Simulation summary

Calculations on tetragonal AuPH<sub>2</sub> in I-42d with r2SCAN+rVV10 yield a net magnetization of 0.00 Bohr magnetons per atom.